First-principles data

1. monoclinic In<sub>2</sub>GaAlP<sub>3</sub>Sb (space group Cm, No. 8), -2% isotropic strain within the (001) plane: PBEsol lowest zone-center optical phonon frequency (negative if imaginary) 51.81 cm-1
2. CuS$_3$SnY (space group P2$_1$/m, monoclinic): PBEsol lowest zone-center optical phonon frequency (negative if imaginary) 44.09 cm-1, orientationally averaged electronic relative permittivity ε<sub>r</sub>,∞ 10.27, zero-frequency electronic refractive index (directional average) 3.205
3. AlB2-type ZrB2 (space group P6/mmm): PBEsol average DOS within approximately ±0.4 eV of the Fermi level 0.097 states/eV per atom
4. tetragonal CaHf<sub>2</sub>Ir<sub>2</sub> (space group I4/mmm, No. 139): HISS mean atomic volume 22 Å³/atom
5. cubic Ti<sub>6</sub>ZnGa (space group Pm-3, No. 200): PBEsol bulk modulus 125 GPa
6. orthorhombic In<sub>2</sub>GaAl<sub>3</sub>Sb<sub>6</sub> (space group C222, No. 21): LDA computed band gap 0.3 eV
7. rhombohedral LiSc<sub>2</sub>NbO<sub>6</sub> (space group R3, No. 146), +3% isotropic strain within the (0001) plane: HSE06 mean atomic volume 12 Å³/atom
8. tetragonal CaNb<sub>2</sub>Ir<sub>2</sub> (space group I4/mmm, No. 139): MACE-MPA-0 (machine-learned potential) formation enthalpy -0.5 eV atom⁻¹